First-principles data

Task: estimate the r2SCAN-D4//ωB97X-D3(BJ) result for the reaction CFCl2I(g) + e⁻ → CFCl2⁺(g) + I⁻(g) + e⁻ (remark: not checked against measurements).
Answer: 0 K thermochemical limit for the reaction 6.92 eV

Task: estimate the ωB97M-V//ωB97X-D3(BJ) result for dissociative electron ionisation of an isolated PH2(SiH3) molecule giving neutral PH(SiH3), H⁺ and 2 outgoing electrons (remark: not checked against measurements).
Answer: 0 K thermochemical limit for the reaction 16.93 eV

Task: estimate the ωB97M-V//ωB97X-D3(BJ) result for the gas-phase dissociative electron attachment e⁻ + GeH3(NHtBu) → GeH3⁻ + NHtBu (remark: not checked against measurements).
Answer: 0 K thermochemical limit for the reaction 1.65 eV

Task: estimate the PBE0-D3(BJ)//ωB97X-D3(BJ) result for dissociative electron ionisation of an isolated YOBr molecule giving neutral YBr, O⁺ and 2 outgoing electrons (remark: not checked against measurements).
Answer: 0 K thermochemical limit for the reaction 20.59 eV

Q: What does PBE0-D3(BJ)//ωB97X-D3(BJ) give for the gas-phase dissociative ionization e⁻ + MoCp(CO)2(NO) → Mo(CO)2(NO) + Cp⁺ + 2 e⁻ (remark: not checked against measurements; the double hybrid and the other functionals disagree)?
A: The 0 K thermochemical limit for the reaction is 13.18 eV.

Q: What does r2SCAN-D4//ωB97X-D3(BJ) give for the gas-phase dissociative ionization e⁻ + SiCpH3 → SiH3 + Cp⁺ + 2 e⁻ (remark: not checked against measurements)?
A: The 0 K thermochemical limit for the reaction is 10.91 eV.

Task: estimate the B2GP-PLYP-D3(BJ)//ωB97X-D3(BJ) result for the SnBr2⁻ + Br dissociation channel of electron attachment to an isolated SnBr3 molecule (remark: not checked against measurements).
Answer: 0 K thermochemical limit for the reaction -0.29 eV

Q: What does CCSD(T)//ωB97X-D3(BJ) give for gas-phase negative ion formation via e⁻ + RuO2H2 → Ru(O)H2 + O⁻ (remark: not checked against measurements; some of this molecule's thresholds have a large triples correction)?
A: The 0 K thermochemical limit for the reaction is 4.28 eV.

Task: estimate the ωB97M-V//ωB97X-D3(BJ) result for the gas-phase dissociative electron attachment e⁻ + SeH(iPr) → SeH⁻ + iPr (remark: not checked against measurements).
Answer: 0 K thermochemical limit for the reaction 0.44 eV

Q: What does B2GP-PLYP-D3(BJ)//ωB97X-D3(BJ) give for the gas-phase dissociative ionization e⁻ + GeF2(NH2)2 → GeF2(NH2)⁺ + NH2 + 2 e⁻ (remark: not checked against measurements)?
A: The 0 K thermochemical limit for the reaction is 12.27 eV.

Q: What does PBE0-D3(BJ)//ωB97X-D3(BJ) give for the gas-phase dissociative ionization e⁻ + Ge(SiH3)4 → Ge(SiH3)3 + SiH3⁺ + 2 e⁻ (remark: not checked against measurements)?
A: The 0 K thermochemical limit for the reaction is 11.15 eV.

Task: estimate the B2GP-PLYP-D3(BJ)//ωB97X-D3(BJ) result for the gas-phase dissociative ionization e⁻ + AlH(iBu) → Al(iBu)⁺ + H + 2 e⁻ (remark: not checked against measurements).
Answer: 0 K thermochemical limit for the reaction 9.13 eV

Task: estimate the r2SCAN-D4//ωB97X-D3(BJ) result for the gas-phase dissociative electron attachment e⁻ + InO → In⁻ + O (remark: not checked against measurements; an atom's spin-orbit lowering may be too small).
Answer: 0 K thermochemical limit for the reaction 3.03 eV

Task: estimate the B2GP-PLYP-D3(BJ)//ωB97X-D3(BJ) result for the gas-phase dissociative electron attachment e⁻ + Nb(NtBu)(NEt2)3 → Nb(NEt2)3⁻ + NtBu (remark: not checked against measurements; the double hybrid and the other functionals disagree).
Answer: 0 K thermochemical limit for the reaction 6.00 eV

Task: estimate the ωB97M-V//ωB97X-D3(BJ) result for the LaI2⁺ + I + 2e⁻ channel in electron ionization of gaseous LaI3 (remark: not checked against measurements; includes a large, rough spin-orbit shift).
Answer: 0 K thermochemical limit for the reaction 9.79 eV

Q: What does r2SCAN-D4//ωB97X-D3(BJ) give for the gas-phase dissociative electron attachment e⁻ + MoCpMe(CO) → MoMe(CO)⁻ + Cp (remark: not checked against measurements; a ground state's spin is unsure)?
A: The 0 K thermochemical limit for the reaction is 2.84 eV.

Task: estimate the r2SCAN-D4//ωB97X-D3(BJ) result for dissociative electron ionisation of an isolated InBrI molecule giving neutral InI, Br⁺ and 2 outgoing electrons (remark: not checked against measurements).
Answer: 0 K thermochemical limit for the reaction 13.58 eV

Task: estimate the B2GP-PLYP-D3(BJ)//ωB97X-D3(BJ) result for the gas-phase dissociative electron attachment e⁻ + CuCl(CO) → Cu(CO) + Cl⁻ (remark: not checked against measurements).
Answer: 0 K thermochemical limit for the reaction 1.60 eV

Q: What does PBE0-D3(BJ)//ωB97X-D3(BJ) give for the gas-phase dissociative electron attachment e⁻ + ZrCpMe2 → ZrCpMe⁻ + CH3 (remark: not checked against measurements; a ground state's spin is unsure)?
A: The 0 K thermochemical limit for the reaction is 2.35 eV.

Q: What does CCSD(T)//ωB97X-D3(BJ) give for the gas-phase ion-pair formation e⁻ + In(OSiH3) → In⁺ + SiH3O⁻ + e⁻ (remark: not checked against measurements)?
A: The 0 K thermochemical limit for the reaction is 7.00 eV.

Task: estimate the B2GP-PLYP-D3(BJ)//ωB97X-D3(BJ) result for the gas-phase dissociative ionization e⁻ + SeMeCl → SeCl + CH3⁺ + 2 e⁻ (remark: not checked against measurements).
Answer: 0 K thermochemical limit for the reaction 12.31 eV

Q: What does CCSD(T)//ωB97X-D3(BJ) give for the gas-phase dissociative electron attachment e⁻ + HMe-amd → CH3NHC(CH3)NCH2 + H⁻ (parent molecule: N,N'-dimethylacetamidine) (remark: not checked against measurements)?
A: The 0 K thermochemical limit for the reaction is 2.99 eV.

Task: estimate the B2GP-PLYP-D3(BJ)//ωB97X-D3(BJ) result for the gas-phase dissociative ionization e⁻ + WMe4 → WMe3⁺ + CH3 + 2 e⁻ (remark: not checked against measurements; a ground state's spin is unsure).
Answer: 0 K thermochemical limit for the reaction 9.86 eV

Q: What does PBE0-D3(BJ)//ωB97X-D3(BJ) give for the gas-phase dissociative ionization e⁻ + Hf(OMe)4(PH3) → Hf(OMe)3(PH3)⁺ + OCH3 + 2 e⁻ (remark: not checked against measurements)?
A: The 0 K thermochemical limit for the reaction is 9.27 eV.

Task: estimate the r2SCAN-D4//ωB97X-D3(BJ) result for the reaction AsOBr2(g) + e⁻ → AsOBr⁺(g) + Br⁻(g) + e⁻ (remark: not checked against measurements).
Answer: 0 K thermochemical limit for the reaction 8.10 eV

Q: What does B2GP-PLYP-D3(BJ)//ωB97X-D3(BJ) give for the gas-phase dissociative ionization e⁻ + Ir(acac)(CO) → Ir(acac)⁺ + CO + 2 e⁻ (acac: acetylacetonato) (remark: not checked against measurements)?
A: The 0 K thermochemical limit for the reaction is 10.20 eV.

Q: What does PBE0-D3(BJ)//ωB97X-D3(BJ) give for the gas-phase ion-pair formation e⁻ + GeHCl2 → GeCl2⁺ + H⁻ + e⁻ (remark: not checked against measurements)?
A: The 0 K thermochemical limit for the reaction is 10.74 eV.

Q: What does ωB97M-V//ωB97X-D3(BJ) give for the process NbI(g) + e⁻ → Nb⁺(g) + I(g) + 2e⁻ (remark: not checked against measurements; includes a large, rough spin-orbit shift; an atom's spin-orbit lowering may be too small)?
A: The 0 K thermochemical limit for the reaction is 9.69 eV.

Q: What does ωB97M-V//ωB97X-D3(BJ) give for the gas-phase dissociative electron attachment e⁻ + Y(MeCp)2 → Y(MeCp) + MeCp⁻ (remark: not checked against measurements; a ground state's spin is unsure)?
A: The 0 K thermochemical limit for the reaction is 2.43 eV.

Q: What does r2SCAN-D4//ωB97X-D3(BJ) give for the Ni(CO)2⁻ + H2O⁺ ion-pair channel of gas-phase Ni(CO)2(OH2) under electron impact (remark: not checked against measurements; the double hybrid and the other functionals disagree)?
A: The 0 K thermochemical limit for the reaction is 12.28 eV.

Task: estimate the ωB97M-V//ωB97X-D3(BJ) result for the gas-phase dissociative ionization e⁻ + PbF2 → PbF + F⁺ + 2 e⁻ (remark: not checked against measurements).
Answer: 0 K thermochemical limit for the reaction 21.84 eV

Q: What does ωB97M-V//ωB97X-D3(BJ) give for the gas-phase reaction e + Ni(OAc) → Ni⁺ + OAc + 2e (remark: not checked against measurements)?
A: The 0 K thermochemical limit for the reaction is 11.63 eV.